Calculations on Mg3PdCo8 (space group P-4m2) with revPBE yield a density of states within about 0.4 eV of the Fermi level of 1.113 states/eV per atom, a spin polarisation near the Fermi level of -63.30 % and a largest spin moment on one atom of 1.589 μB.
Calculations on Ti4PdPt3Ge4 (space group P-43m) with DFT-PBEsol yield a formation energy of -0.84 eV/atom.
With PBE+D3(BJ), we obtain for ordered MoSe1.25Te0.75 (space group Cm) a calculated smallest direct gap of 0.934 eV.
With DFT-PBE, we obtain for ordered Sn0.25Si0.75O2 (space group Immm) ((001) in-plane biaxial strain of -1%) a longest distance from O to its first shell of neighbours of 2.009 Å and a strain normal to the (001) plane of 0.299 %.